- FeCo5Ni2 [I4/mmm]: PBEsol+SOC computed band gap 0.00 eV
- MgCd2SSe2 [P3m1], (11-20) surface, 9.7 Å film: PBEsol computed band gap 0.00 eV
- monoclinic MgCdHg4S6 [No. 8]: HSE06 computed band gap 1.36 eV
- Pd5PtB4 [C2]: MS-B86bl computed band gap 0.00 eV
- cubic AuSnBi (110) surface [No. 216], d_slab = 7.2 Å: HSE06 computed band gap 0.00 eV
- tetragonal Ni4InSn6 [No. 121]: BEEF-vdW computed band gap 0.00 eV
- double perovskite Sr2CuOsO6 (100) surface, d_slab = 10.7 Å: r2SCAN+D3(BJ)-ATM (remark: doubtful: the gap is so narrow that the bands may be crossed or inverted) computed band gap 0.14 eV
- orthorhombic Au3SnBiSb [No. 63]: r2SCAN computed band gap 0.00 eV
- hexagonal Pt3Sn (10-10) surface [No. 194], d_slab = 9.8 Å: HSE06 computed band gap 0.00 eV
- tetragonal Sc4IrBi2 (101) surface [No. 140], d_slab = 12.3 Å: HSE06 computed band gap 0.00 eV
- orthorhombic K2PdS2 (100) surface [No. 71], d_slab = 5.4 Å: HSE06 computed band gap 0.00 eV
- tetragonal La2Y2Ge2O (100) surface [No. 139], d_slab = 4.5 Å: r2SCAN computed band gap 0.00 eV
- tetragonal ScRhAu2 (100) surface [No. 119], d_slab = 8.1 Å: PBEsol+DMFT computed band gap 0.00 eV
- cubic diamond (carbon): HISS computed band gap 6.02 eV; vs measured: band gap = 5.45 eV (diamond, 298 K)
- Ca2Cu2Ga, (100) film, about 8 Å thick, with Mg for the outermost Ca: HISS computed band gap 0.00 eV
- baryte (barium sulfate), (001) surface plane, d_slab = 10.7 Å: HSE06 computed band gap 6.80 eV